{"compound": "SrLuCuCoO5", "space_group": "P4mm, #99", "method": "r2SCAN linear response, mean field", "linear-response MFA antiferromagnetic transition temperature T_N [K]": 982}
{"compound": "KEuO2", "space_group": "R-3m, #166", "method": "PBEsol", "PBEsol band gap excluding f states (at the Hubbard-I valence) [eV]": 3.6}
{"compound": "half-Heusler VFeSb", "method": "r2SCAN", "net spin moment [Bohr magnetons per atom]": 0.00}
{"compound": "TiVF6", "space_group": "R-3", "method": "r2SCAN+U", "calculated density [g cm⁻³]": 3.19, "energy relative to competing phases [meV atom⁻¹]": -9}
{"compound": "ZrIrPtCu", "space_group": "Pmmm, #47", "method": "r2SCAN", "heat of formation [eV atom⁻¹]": -0.75}
{"compound": "K3ThF7", "space_group": "P4/mbm, #127", "method": "r2SCAN", "calculated density [g cm⁻³]": 3.92, "energy relative to competing phases [meV atom⁻¹]": 187, "energy of cohesion [eV atom⁻¹]": 4.86}
{"compound": "MnO(OH)", "space_group": "Pnma, #62", "method": "r2SCAN+U", "shear modulus μ [GPa]": 58, "Young's modulus E [GPa]": 145}
{"compound": "InOOH-type ScO(OH)", "method": "HSE06", "calculated bandgap energy [eV]": 6.32}